baddeleyite-type HfO2, N at the O position paired with an O vacancy defect (N_O–Vac_O), O sites with 4 Hf ligands, mean bond length 2.20 Å, and 3 Hf ligands, mean bond length 2.08 Å, net spin moment 1 μB when the charge is +2 and 0 μB when it is +1, metastable geometry at charge +2 by HISS (remark: one charge is never the lowest (negative U); the host also self-traps holes; such values missed their lab check) -> classical (Franck-Condon) emission energy for radiative hole capture at charge +1 0.11 eV, Franck-Condon photoionization energy for hole release from charge +2 2.81 eV
diamond cubic Si (#227), substitutional Pt paired with substitutional S (Pt_Si–S_Si), total magnetic moment 1 μB for q = -1 and 0 μB for q = -2, metastable configuration at q = -1 by HSE06 (remark: it has rearranged away from the named sites; one charge is never the lowest (negative U); such energies were too low in their lab check) -> photon energy of vertical emission on electron capture at charge -1, if radiative 0.64 eV, vertical optical transition energy for electron ionization at q = -2 0.90 eV, classical (Franck-Condon) emission energy for radiative hole capture at charge -2 0.24 eV, Franck-Condon photoionization energy for hole release from charge -1 0.50 eV
α-Al2O3 (R-3c), C on O's site next to interstitial H, net spin 0 μB at charge +1 and 1 μB at charge 0 by DD-r2SCAN (remark: a lower electronic state was found; such values missed their lab check) -> photon energy of vertical emission on electron capture at charge +1, if radiative 1.55 eV, vertical optical transition energy for electron ionization at q = 0 8.75 eV, classical (Franck-Condon) emission energy for radiative hole capture at charge 0 1.40 eV, Franck-Condon photoionization energy for hole release from charge +1 8.60 eV
β-Ga2O3 (C2/m), Na on Ga's site, on the Ga site with 6 O neighbours at a mean 2.00 Å, net spin 1 μB at charge +1 and 0 μB at charge 0 by HISS (remark: the host also self-traps holes; such values missed their lab check) -> classical (Franck-Condon) emission energy for radiative hole capture at charge 0 0.19 eV, Franck-Condon photoionization energy for hole release from charge +1 3.06 eV